DFT results

| Crystal | Symmetry | Case | Theory | Remark | Result |
|---|---|---|---|---|---|
| cubic BiSnAu | No. 215 | - | LDA | doubtful | near-Fermi-level density of states (DOS, window half-width ≈ 0.4 eV) 0.517 states/eV per atom |
| orthorhombic SnGeCSi5 | No. 16 | - | PBEsol | - | volume per atom 19 Å3/atom |
| hexagonal SiGe | No. 187 | -0.75% biaxial strain parallel to (10-10) | r2SCAN | - | volume per atom 21 Å3/atom |
| monoclinic Co2Ta | No. 12 | - | PBEsol | - | longitudinal sound speed in the polycrystalline material 5.462 km s⁻¹; v_t (polycrystal) 2.833 km s⁻¹; Debye temperature from elastic constants 408.3 K |
| monoclinic GaAlTe2 | No. 8 | -1.5% biaxial strain parallel to (001) | r²SCAN+D3(BJ) | - | volume per atom 30 Å3/atom |
| hexagonal Al3Pd2Y | No. 191 | - | PBEsol | - | volume per atom 17 Å3/atom |
| tetragonal SnLa2BaO6 | No. 123 | - | PBEsol | - | near-Fermi-level density of states (DOS, window half-width ≈ 0.2 eV) 0.597 states/eV per atom |
| rhombohedral Ni2Ca5Sr3S12 | No. 155 | - | vdW-DF3-opt2 | - | computed E_gap 0.4 eV |